{"formula": "fluorite-type ScH2", "sg": "Fm-3m, cubic", "xc": "DFT-r2SCAN", "incompressibility [GPa]": 101, "measured": "bulk modulus 114 GPa"}
{"formula": "cubic ordered Mg0.75Cd0.25S", "sg": "P-43m, cubic", "xc": "DFT-r2SCAN", "incompressibility [GPa]": 60}
{"formula": "tetragonal BaZnAl3", "sg": "I4mm, tetragonal", "xc": "DFT-r2SCAN", "incompressibility [GPa]": 55}
{"formula": "KCu2TaSe4", "sg": "Ama2", "xc": "r2SCAN+rVV10", "incompressibility [GPa]": 27}